Computed values

With optB88-vdW, we obtain for a (010) slab of barium magnesium aluminum silicide BaMgAl2Si (Imm2, #44) (d_slab = 9.2 Å) (remark: doubtful) a density of states N(E) averaged over approximately EF ± 0.2 eV of 0.576 states/eV per atom.
With HSE03, we obtain for Ru2PtNiAl4 (R-3m) a density of states N(E) averaged over approximately EF ± 0.2 eV of 0.304 states/eV per atom.
With v2-sregTM, we obtain for a thin (100)-oriented layer of Hf-Fe compound Hf4Fe (thickness ≈ 12 Å, Zr substituted for the outermost Hf) a density of states N(E) averaged over approximately EF ± 0.2 eV of 1.007 states/eV per atom.
Calculations on a (100) slab of La-Y-Sc compound La4Y4Sc (I4/mmm, #139) (d_slab = 10.6 Å) with PBEsol+SOC yield a density of states N(E) averaged over approximately EF ± 0.2 eV of 1.863 states/eV per atom.
With MS-PBEl, we obtain for a (100) slab of thorium osmium silicide ThOsSi3 (I4mm, #107) (d_slab = 8.4 Å) a density of states N(E) averaged over approximately EF ± 0.2 eV of 0.511 states/eV per atom.
With optPBE-vdW, we obtain for a (100) slab of Nb-Mn compound Nb8Mn (I4/mmm, #139) (d_slab = 19.3 Å) a density of states N(E) averaged over approximately EF ± 0.2 eV of 1.106 states/eV per atom.
With r2SCAN, we obtain for a thin (001)-oriented layer of Fe-Pd-Au compound Fe2Pd8Au (with a thickness of about 12 Å, orientation given in the ordered crystal's own axes) a density of states N(E) averaged over approximately EF ± 0.2 eV of 0.594 states/eV per atom, a DOS spin polarization near EF of -50.21 % and a highest spin moment of any atom of 3.623 μB.
With r²SCAN+D3(BJ), we obtain for the Y-Pt-In-Ga compound Y2Pt4InGa (P-3m1, #164) a density of states N(E) averaged over approximately EF ± 0.2 eV of 0.491 states/eV per atom.
With mTASK, we obtain for the Tm-Pd-In compound Tm2Pd2In (P4/mbm, #127) a density of states N(E) averaged over approximately EF ± 0.2 eV of 1.878 states/eV per atom, a DOS spin polarization near EF of -76.03 % and a highest spin moment of any atom of 1.464 μB.
With PBEsol, we obtain for the (100) surface of BaAuSn3 (I4mm) (10.0 Å film) (remark: doubtful) a density of states N(E) averaged over approximately EF ± 0.2 eV of 0.294 states/eV per atom.
Calculations on a (110) slab of Ta-W-Mo compound Ta4W4Mo3 (C2/m, #12) (d_slab = 8.9 Å) with r²SCAN+rVV10 yield a density of states N(E) averaged over approximately EF ± 0.2 eV of 0.726 states/eV per atom.
Calculations on a (110) slab of Cr-Co compound Cr2Co (I4/mmm, #139) (d_slab = 8.5 Å) with optB88-vdW yield a density of states N(E) averaged over approximately EF ± 0.2 eV of 1.185 states/eV per atom.
With LDA, we obtain for a (101) slab of niobium telluride Nb5Te4 (I4/m, #87) (d_slab = 13.7 Å) a density of states N(E) averaged over approximately EF ± 0.2 eV of 0.643 states/eV per atom.
With PBEsol, we obtain for the (311) surface of Po (Pm-3m) (5.0 Å film) a density of states N(E) averaged over approximately EF ± 0.2 eV of 0.712 states/eV per atom.
Calculations on a (10-11) slab of tantalum indium selenide Ta3In2Se6 (R32, #155) (d_slab = 5.0 Å) with r2SCAN yield a density of states N(E) averaged over approximately EF ± 0.2 eV of 0.261 states/eV per atom.
Calculations on a (100) slab of neodymium ruthenium germanide NdRu2Ge2 (I4/mmm, #139) (d_slab = 6.3 Å) with vdW-DF2 yield a density of states N(E) averaged over approximately EF ± 0.2 eV of 0.743 states/eV per atom.